compound  space group  case  method  result
PbHgSTe  Cm, No. 8  -  PET-MAD-S 1.6 (machine-learned potential)  lowest optical phonon frequency at Γ (imaginary shown as negative) -55.42 cm⁻¹
In4P2AsSb  P3m1, No. 156  (0001) biaxial strain, ε = -1%  vdW-DF2  lowest optical phonon frequency at Γ (imaginary shown as negative) 29.14 cm⁻¹
YClBr2  C2/m, No. 12  (001) biaxial strain, ε = +1.5%  PET-MAD-S 1.6+D3(BJ) (machine-learned potential)  lowest optical phonon frequency at Γ (imaginary shown as negative) 40.84 cm⁻¹
Zn4Sn3GeN8  P1, No. 1  at a pressure of 10 GPa  HSE06  lowest optical phonon frequency at Γ (imaginary shown as negative) 104.4 cm⁻¹
ordered In0.8Ga0.2As  Imm2, No. 44  -3% uniaxial deformation along [100]  PET-OMAD-S (machine-learned potential)  lowest optical phonon frequency at Γ (imaginary shown as negative) 41.55 cm⁻¹
ordered CdS0.25Se0.75  P3m1, No. 156  -  PBEsol  lowest optical phonon frequency at Γ (imaginary shown as negative) 27.93 cm⁻¹; orientation-averaged phonon thermal conductivity at 300 K 6.607 W/(m K); basal-plane (⊥ c) lattice thermal conductivity at T = 300 K 6.661 W/(m K); c-axis component of the lattice thermal conductivity tensor at 300 K 6.498 W/(m K); average lattice thermal conductivity of the isotopically pure crystal at 300 K 6.781 W/(m K)
In3Al4P4As3  R3m, No. 160  at a pressure of 3 GPa  PET-OMat-S (machine-learned potential)  lowest optical phonon frequency at Γ (imaginary shown as negative) 31.11 cm⁻¹
ordered GeS0.5Se0.5  R-3m, No. 166  -  PET-OMAD-S (machine-learned potential)  lowest optical phonon frequency at Γ (imaginary shown as negative) -86.09 cm⁻¹